Computed values

We ran r2SCAN on NiSi3P4 (#215) (temperature: 300) and found that its largest eigenvalue of κ_lat (r2SCAN, phonon BTE, T = 300 K) is 49.11 W m⁻¹ K⁻¹, its lattice contribution to the thermal conductivity along the least conducting axis at 300 K, calculated by solving the BTE with the r²SCAN functional is 49.11 W m⁻¹ K⁻¹, its κph anisotropy ratio (max/min, 300 K, r2SCAN-BTE) is 1.00, its isotropic average of the lattice thermal conductivity tensor at 300 K without isotopic disorder (phonon Boltzmann equation, r2SCAN meta-GGA) is 51.19 W m⁻¹ K⁻¹, its ⟨Γ/ω⟩ (phonon BTE, r2SCAN, 300 K) is 0.4 % and its relative coherence contribution to the lattice thermal conductivity at 300 K (BTE, r2SCAN) is 1 %.

When Na3LuO2F2 (R-3m) (temperature: 300) is calculated with r2SCAN, the largest eigenvalue of κ_lat (r2SCAN, phonon BTE, T = 300 K) is 10.19 W m⁻¹ K⁻¹, the lowest directional κL at 300 K (r2SCAN) is 2.12 W m⁻¹ K⁻¹, the maximum-to-minimum directional phonon thermal conductivity ratio at 300 K from the r²SCAN functional is 4.8, the isotropic average of the lattice thermal conductivity tensor at 300 K without isotopic disorder (phonon Boltzmann equation, r2SCAN meta-GGA) is 7.50 W m⁻¹ K⁻¹, the ⟨Γ/ω⟩ (phonon BTE, r2SCAN, 300 K) is 2.6 % and the MFP below which phonons contribute 50% of κ_lat at 300 K (r²SCAN, BTE) is 14.0 nm.

We ran r2SCAN on scheelite-type sodium technetate(VII) (temperature: 300) and found that its largest eigenvalue of κ_lat (r2SCAN, phonon BTE, T = 300 K) is 0.94 W m⁻¹ K⁻¹, its isotropic average of the lattice thermal conductivity tensor at 300 K without isotopic disorder (phonon Boltzmann equation, r2SCAN meta-GGA) is 0.91 W m⁻¹ K⁻¹, its proportion of heat-carrying phonon scattering due to four-phonon interactions in an r2SCAN BTE calculation at 300 K is 23 % and its MFP below which phonons contribute 50% of κ_lat at 300 K (r²SCAN, BTE) is 2.8 nm.

We ran r2SCAN on Cs3AuGe4 (#59) (temperature: 300) and found that its largest eigenvalue of κ_lat (r2SCAN, phonon BTE, T = 300 K) is 0.57 W m⁻¹ K⁻¹, its lattice contribution to the thermal conductivity along the least conducting axis at 300 K, calculated by solving the BTE with the r²SCAN functional is 0.28 W m⁻¹ K⁻¹, its κph anisotropy ratio (max/min, 300 K, r2SCAN-BTE) is 2.02, its isotropic average of the lattice thermal conductivity tensor at 300 K without isotopic disorder (phonon Boltzmann equation, r2SCAN meta-GGA) is 0.41 W m⁻¹ K⁻¹, its mean phonon Γ/ω (r2SCAN, 300 K) is 6.1 % and its r2SCAN coherence fraction κC/(κP + κC) at 300 K is 19 %.

We ran r2SCAN on Be3WN4 (#31) (temperature: 300) and found that its largest eigenvalue of κ_lat (r2SCAN, phonon BTE, T = 300 K) is 32.10 W m⁻¹ K⁻¹, its isotropic average of the lattice thermal conductivity tensor at 300 K without isotopic disorder (phonon Boltzmann equation, r2SCAN meta-GGA) is 30.59 W m⁻¹ K⁻¹, its proportion of heat-carrying phonon scattering due to four-phonon interactions in an r2SCAN BTE calculation at 300 K is 3 % and its MFP below which phonons contribute 50% of κ_lat at 300 K (r²SCAN, BTE) is 131.0 nm.

We ran r2SCAN on ThCu2P2 (P-3m1) (temperature: 300) and found that its largest eigenvalue of κ_lat (r2SCAN, phonon BTE, T = 300 K) is 10.63 W m⁻¹ K⁻¹, its lowest directional κL at 300 K (r2SCAN) is 5.36 W m⁻¹ K⁻¹, its maximum-to-minimum directional phonon thermal conductivity ratio at 300 K from the r²SCAN functional is 2.0, its isotropic average of the lattice thermal conductivity tensor at 300 K without isotopic disorder (phonon Boltzmann equation, r2SCAN meta-GGA) is 8.99 W m⁻¹ K⁻¹, its mean phonon Γ/ω (r2SCAN, 300 K) is 0.9 % and its relative coherence contribution to the lattice thermal conductivity at 300 K (BTE, r2SCAN) is 1 %.

When KScO2 (#166) is calculated with r2SCAN, the largest eigenvalue of κ_lat (r2SCAN, phonon BTE, T = 300 K) is 11.33 W m⁻¹ K⁻¹, the MFP below which phonons contribute 50% of κ_lat at 300 K (r²SCAN, BTE) is 15.9 nm, the isotropic average of the lattice thermal conductivity tensor at 300 K without isotopic disorder (phonon Boltzmann equation, r2SCAN meta-GGA) is 10.02 W m⁻¹ K⁻¹ and the proportion of heat-carrying phonon scattering due to four-phonon interactions in an r2SCAN BTE calculation at 300 K is 7 %.

We ran r2SCAN on Cu2BeSiSe4 (I-42m) (temperature: 300) and found that its largest eigenvalue of κ_lat (r2SCAN, phonon BTE, T = 300 K) is 8.65 W m⁻¹ K⁻¹, its isotropic average of the lattice thermal conductivity tensor at 300 K without isotopic disorder (phonon Boltzmann equation, r2SCAN meta-GGA) is 8.08 W m⁻¹ K⁻¹, its proportion of heat-carrying phonon scattering due to four-phonon interactions in an r2SCAN BTE calculation at 300 K is 13 % and its MFP below which phonons contribute 50% of κ_lat at 300 K (r²SCAN, BTE) is 102.7 nm.

We ran r2SCAN on TiPN3 (#15) (temperature: 300, grain: 20) and found that its largest eigenvalue of κ_lat (r2SCAN, phonon BTE, T = 300 K) is 23.72 W m⁻¹ K⁻¹, its lattice contribution to the thermal conductivity along the least conducting axis at 300 K, calculated by solving the BTE with the r²SCAN functional is 15.43 W m⁻¹ K⁻¹, its κph anisotropy ratio (max/min, 300 K, r2SCAN-BTE) is 1.54, its isotropic average of the lattice thermal conductivity tensor at 300 K without isotopic disorder (phonon Boltzmann equation, r2SCAN meta-GGA) is 19.49 W m⁻¹ K⁻¹, its ⟨Γ/ω⟩ (phonon BTE, r2SCAN, 300 K) is 1.0 % and its relative coherence contribution to the lattice thermal conductivity at 300 K (BTE, r2SCAN) is 3 %.

When Rb3CuTiS4 (#5) (temperature: 300) is calculated with r2SCAN, the largest eigenvalue of κ_lat (r2SCAN, phonon BTE, T = 300 K) is 0.75 W m⁻¹ K⁻¹, the lattice contribution to the thermal conductivity along the least conducting axis at 300 K, calculated by solving the BTE with the r²SCAN functional is 0.28 W m⁻¹ K⁻¹, the κph anisotropy ratio (max/min, 300 K, r2SCAN-BTE) is 2.66, the isotropic average of the lattice thermal conductivity tensor at 300 K without isotopic disorder (phonon Boltzmann equation, r2SCAN meta-GGA) is 0.50 W m⁻¹ K⁻¹, the ⟨Γ/ω⟩ (phonon BTE, r2SCAN, 300 K) is 5.7 % and the relative coherence contribution to the lattice thermal conductivity at 300 K (BTE, r2SCAN) is 23 %.

When Sm3(BO3)S3 (#2) is calculated with r2SCAN, the largest eigenvalue of κ_lat (r2SCAN, phonon BTE, T = 300 K) is 3.76 W m⁻¹ K⁻¹, the MFP below which phonons contribute 50% of κ_lat at 300 K (r²SCAN, BTE) is 45.0 nm, the isotropic average of the lattice thermal conductivity tensor at 300 K without isotopic disorder (phonon Boltzmann equation, r2SCAN meta-GGA) is 3.26 W m⁻¹ K⁻¹ and the proportion of heat-carrying phonon scattering due to four-phonon interactions in an r2SCAN BTE calculation at 300 K is 8 %.

We ran r2SCAN on ordered Cs0.75Na0.25Ge (#63) (temperature: 300) and found that its largest eigenvalue of κ_lat (r2SCAN, phonon BTE, T = 300 K) is 0.40 W m⁻¹ K⁻¹, its lattice contribution to the thermal conductivity along the least conducting axis at 300 K, calculated by solving the BTE with the r²SCAN functional is 0.29 W m⁻¹ K⁻¹, its κph anisotropy ratio (max/min, 300 K, r2SCAN-BTE) is 1.39, its isotropic average of the lattice thermal conductivity tensor at 300 K without isotopic disorder (phonon Boltzmann equation, r2SCAN meta-GGA) is 0.33 W m⁻¹ K⁻¹, its mean phonon Γ/ω (r2SCAN, 300 K) is 6.1 % and its r2SCAN coherence fraction κC/(κP + κC) at 300 K is 32 %.

When NaTa(BO3)2 (#148) (temperature: 300) is calculated with r2SCAN, the largest eigenvalue of κ_lat (r2SCAN, phonon BTE, T = 300 K) is 8.51 W m⁻¹ K⁻¹, the lowest directional κL at 300 K (r2SCAN) is 2.19 W m⁻¹ K⁻¹, the maximum-to-minimum directional phonon thermal conductivity ratio at 300 K from the r²SCAN functional is 3.9, the isotropic average of the lattice thermal conductivity tensor at 300 K without isotopic disorder (phonon Boltzmann equation, r2SCAN meta-GGA) is 6.47 W m⁻¹ K⁻¹, the mean phonon Γ/ω (r2SCAN, 300 K) is 2.3 % and the relative coherence contribution to the lattice thermal conductivity at 300 K (BTE, r2SCAN) is 3 %.

When NbS2F2 (#2) (temperature: 300) is calculated with r2SCAN+rVV10, the largest eigenvalue of κ_lat (r2SCAN, phonon BTE, T = 300 K) is 23.46 W m⁻¹ K⁻¹, the isotropic average of the lattice thermal conductivity tensor at 300 K without isotopic disorder (phonon Boltzmann equation, r2SCAN meta-GGA) is 13.53 W m⁻¹ K⁻¹, the proportion of heat-carrying phonon scattering due to four-phonon interactions in an r2SCAN BTE calculation at 300 K is 5 % and the MFP below which phonons contribute 50% of κ_lat at 300 K (r²SCAN, BTE) is 75.5 nm.

We ran r2SCAN on alpha-aluminium trifluoride (#167) (temperature: 300) and found that its largest eigenvalue of κ_lat (r2SCAN, phonon BTE, T = 300 K) is 25.70 W m⁻¹ K⁻¹, its lowest directional κL at 300 K (r2SCAN) is 18.27 W m⁻¹ K⁻¹, its maximum-to-minimum directional phonon thermal conductivity ratio at 300 K from the r²SCAN functional is 1.4, its isotropic average of the lattice thermal conductivity tensor at 300 K without isotopic disorder (phonon Boltzmann equation, r2SCAN meta-GGA) is 20.75 W m⁻¹ K⁻¹, its mean phonon Γ/ω (r2SCAN, 300 K) is 1.0 % and its relative coherence contribution to the lattice thermal conductivity at 300 K (BTE, r2SCAN) is 3 %.

We ran r2SCAN on PrAcO2Te (#59) and found that its largest eigenvalue of κ_lat (r2SCAN, phonon BTE, T = 300 K) is 8.73 W m⁻¹ K⁻¹, its MFP below which phonons contribute 50% of κ_lat at 300 K (r²SCAN, BTE) is 23.4 nm, its isotropic average of the lattice thermal conductivity tensor at 300 K without isotopic disorder (phonon Boltzmann equation, r2SCAN meta-GGA) is 5.61 W m⁻¹ K⁻¹ and its proportion of heat-carrying phonon scattering due to four-phonon interactions in an r2SCAN BTE calculation at 300 K is 12 %.

We ran r2SCAN on LiCaAs (#62) (temperature: 300) and found that its largest eigenvalue of κ_lat (r2SCAN, phonon BTE, T = 300 K) is 6.29 W m⁻¹ K⁻¹, its lowest directional κL at 300 K (r2SCAN) is 4.07 W m⁻¹ K⁻¹, its maximum-to-minimum directional phonon thermal conductivity ratio at 300 K from the r²SCAN functional is 1.5, its isotropic average of the lattice thermal conductivity tensor at 300 K without isotopic disorder (phonon Boltzmann equation, r2SCAN meta-GGA) is 5.42 W m⁻¹ K⁻¹, its mean phonon Γ/ω (r2SCAN, 300 K) is 1.4 % and its proportion of heat-carrying phonon scattering due to four-phonon interactions in an r2SCAN BTE calculation at 300 K is 10 %.

When MgTeO4 (#65) (temperature: 300) is calculated with r2SCAN, the largest eigenvalue of κ_lat (r2SCAN, phonon BTE, T = 300 K) is 50.28 W m⁻¹ K⁻¹, the lowest directional κL at 300 K (r2SCAN) is 11.12 W m⁻¹ K⁻¹, the maximum-to-minimum directional phonon thermal conductivity ratio at 300 K from the r²SCAN functional is 4.5, the isotropic average of the lattice thermal conductivity tensor at 300 K without isotopic disorder (phonon Boltzmann equation, r2SCAN meta-GGA) is 30.89 W m⁻¹ K⁻¹, the ⟨Γ/ω⟩ (phonon BTE, r2SCAN, 300 K) is 1.0 % and the MFP below which phonons contribute 50% of κ_lat at 300 K (r²SCAN, BTE) is 62.0 nm.

When ScAl3(BO3)4 (#155) (temperature: 300) is calculated with r2SCAN, the largest eigenvalue of κ_lat (r2SCAN, phonon BTE, T = 300 K) is 11.52 W m⁻¹ K⁻¹, the isotropic average of the lattice thermal conductivity tensor at 300 K without isotopic disorder (phonon Boltzmann equation, r2SCAN meta-GGA) is 9.63 W m⁻¹ K⁻¹, the proportion of heat-carrying phonon scattering due to four-phonon interactions in an r2SCAN BTE calculation at 300 K is 5 %, the MFP below which phonons contribute 50% of κ_lat at 300 K (r²SCAN, BTE) is 26.1 nm, the κ_lat along the a axis at 300 K from the phonon Boltzmann equation in r2SCAN is 8.62 W m⁻¹ K⁻¹ and the b-axis κl at T = 300 K obtained by solving the BTE with the r²SCAN functional is 8.62 W m⁻¹ K⁻¹.

When Li2Tm3PS4 (#156) is calculated with r2SCAN, the largest eigenvalue of κ_lat (r2SCAN, phonon BTE, T = 300 K) is 4.72 W m⁻¹ K⁻¹, the MFP below which phonons contribute 50% of κ_lat at 300 K (r²SCAN, BTE) is 18.4 nm, the isotropic average of the lattice thermal conductivity tensor at 300 K without isotopic disorder (phonon Boltzmann equation, r2SCAN meta-GGA) is 3.40 W m⁻¹ K⁻¹ and the proportion of heat-carrying phonon scattering due to four-phonon interactions in an r2SCAN BTE calculation at 300 K is 12 %.

We ran r2SCAN on YAgO2 (#166) (temperature: 300) and found that its largest eigenvalue of κ_lat (r2SCAN, phonon BTE, T = 300 K) is 20.33 W m⁻¹ K⁻¹, its isotropic average of the lattice thermal conductivity tensor at 300 K without isotopic disorder (phonon Boltzmann equation, r2SCAN meta-GGA) is 15.99 W m⁻¹ K⁻¹, its proportion of heat-carrying phonon scattering due to four-phonon interactions in an r2SCAN BTE calculation at 300 K is 25 % and its MFP below which phonons contribute 50% of κ_lat at 300 K (r²SCAN, BTE) is 50.7 nm.

We ran r2SCAN on Li2Zn3Mo4N8 (#164) (temperature: 300) and found that its largest eigenvalue of κ_lat (r2SCAN, phonon BTE, T = 300 K) is 17.99 W m⁻¹ K⁻¹, its isotropic average of the lattice thermal conductivity tensor at 300 K without isotopic disorder (phonon Boltzmann equation, r2SCAN meta-GGA) is 13.87 W m⁻¹ K⁻¹, its proportion of heat-carrying phonon scattering due to four-phonon interactions in an r2SCAN BTE calculation at 300 K is 11 %, its MFP below which phonons contribute 50% of κ_lat at 300 K (r²SCAN, BTE) is 13.1 nm, its κ_lat along the a axis at 300 K from the phonon Boltzmann equation in r2SCAN is 17.99 W m⁻¹ K⁻¹ and its b-axis κl at T = 300 K obtained by solving the BTE with the r²SCAN functional is 17.99 W m⁻¹ K⁻¹.

We ran r2SCAN on LuYAl2O6 (Pmc21) (temperature: 300, grain: 20) and found that its largest eigenvalue of κ_lat (r2SCAN, phonon BTE, T = 300 K) is 9.53 W m⁻¹ K⁻¹, its isotropic average of the lattice thermal conductivity tensor at 300 K without isotopic disorder (phonon Boltzmann equation, r2SCAN meta-GGA) is 9.24 W m⁻¹ K⁻¹, its proportion of heat-carrying phonon scattering due to four-phonon interactions in an r2SCAN BTE calculation at 300 K is 4 % and its MFP below which phonons contribute 50% of κ_lat at 300 K (r²SCAN, BTE) is 95.2 nm.

When IrPS (Pmn21) (temperature: 300) is calculated with r2SCAN, the largest eigenvalue of κ_lat (r2SCAN, phonon BTE, T = 300 K) is 73.61 W m⁻¹ K⁻¹, the lattice contribution to the thermal conductivity along the least conducting axis at 300 K, calculated by solving the BTE with the r²SCAN functional is 38.95 W m⁻¹ K⁻¹, the κph anisotropy ratio (max/min, 300 K, r2SCAN-BTE) is 1.89, the isotropic average of the lattice thermal conductivity tensor at 300 K without isotopic disorder (phonon Boltzmann equation, r2SCAN meta-GGA) is 56.52 W m⁻¹ K⁻¹, the ⟨Γ/ω⟩ (phonon BTE, r2SCAN, 300 K) is 0.2 % and the relative coherence contribution to the lattice thermal conductivity at 300 K (BTE, r2SCAN) is 0.0 %.